Pt<sub>5</sub>ZnAs (P4/mmm, no. 123) was studied in vdW-DF-C09, where its density of states within about 0.4 eV of the Fermi level equals 0.477 states/eV per atom.

Within PBEsol, a v<sub>Sn</sub><sup>0</sup> center in Hf<sub>2</sub>Fe<sub>3</sub>Sn (P6<sub>3</sub>/mmc, no. 194) (calculated in a cell of 36 atoms) is found to have a density of states within about 0.4 eV of the Fermi level of 0.735 states/eV per atom, a spin polarisation near the Fermi level of -11.24 %, a net spin moment of the cell of 24.24 μB and a largest spin moment on one atom of 1.845 μB.

A Sc<sub>Ti</sub> center in K<sub>2</sub>TiAs<sub>2</sub> (Ibam, no. 72) (1/6 substitution) was studied in r²SCAN, where its lattice constant a equals 7.257 Å, its lattice constant b equals 13.40 Å, its lattice constant c equals 6.550 Å, its mean distance from the doped site to its 4 nearest neighbours equals 2.631 Å and its change in volume per atom equals 1.374 %.

The (010) surface of CaH2F4 (Fddd) (5.0 Å film) was studied in HSE06, where its calculated band gap equals 9.3 eV.

Within HSEsol, Pt<sub>4</sub>Pd<sub>3</sub>Sb (C2/m, no. 12) is found to have a density of states within about 0.4 eV of the Fermi level of 0.649 states/eV per atom.

Sc substituting for Pt in PtS (P42/mmc) (1 in 16) was studied in optB86b-vdW (remark: doubtful: it includes the strain energy of another functional's geometry), where its substitution energy equals -2.5 eV.

The (010) surface plane of LuH<sub>2</sub>O<sub>2</sub>Cl (P2<sub>1</sub>/m, no. 11) (film thickness 3.5 Å) was studied in optB88-vdW, where its calculated smallest direct gap equals 4.806 eV.

Within PBEsol, the (110) surface plane of Ti<sub>4</sub>Ta<sub>2</sub>C<sub>5</sub> (C2/m, no. 12) (film thickness 13.3 Å) is found to have a density of states within about 0.2 eV of the Fermi level of 0.445 states/eV per atom.

Within r²SCAN+SOC, the (11-20) surface plane of SrAu<sub>3</sub> (R-3m, no. 166) (film thickness 7.0 Å) is found to have a density of states within about 0.2 eV of the Fermi level of 0.219 states/eV per atom.

A v<sub>Al</sub><sup>0</sup> center (site 1 of 5) in Al<sub>5</sub>P<sub>4</sub>As (Cm, no. 8) (50 atoms per supercell, pure elements as reference) was studied in SevenNet-l3i5 (machine-learned potential), where its defect formation energy equals 2.8 eV.

The (110) surface plane of CsPSSe<sub>2</sub> (Immm, no. 71) (film thickness 11.4 Å) was studied in HSE06, where its mean distance to the nearest neighbour equals 2.454 Å, its distance between the film's outermost nuclei equals 8.755 Å and its shortest distance between two atoms equals 2.125 Å.

The (010) surface plane of Ga<sub>3</sub>Al<sub>2</sub>P<sub>4</sub>Sb (Imm2, no. 44) (film thickness 7.9 Å) was studied in LDA, where its electron affinity equals 4.4 eV.